Computed values

| compound | symmetry | theory | band gap of the bands used, in HSE06 with spin-orbit coupling [eV] |
|---|---|---|---|
| ordered Cd$_{0.2}$Zn$_{0.8}$Te | P3m1 | r²SCAN's bands fitted to HSE06's (with spin-orbit coupling) | 1.49 |
| CdCu$_{2}$GeS$_{2}$Se$_{2}$ | C2 | r²SCAN's bands fitted to HSE06's (with spin-orbit coupling) | 1.18 |